formula  system  method  remark  Gibbs energy barrier at 25 °C (largest rise from the reactants or any minimum reached first) [kJ/mol]  log10 of the Eyring rate per bond in s⁻¹ (25 °C, in pure water)
aqueous cleavage of the Si-N bond of Si(SiH3)(NH2)2-NHSiH3 (a cluster model of silicon-rich nitride) by water  3 additional explicit water molecules, pure water, associative mechanism  LC-ωPBE-D3(BJ)/SMD//B3LYP-D4  this method missed its lab check; ωB97M-V's Si-N barriers are far below those from measured etch rates  69.5  0.6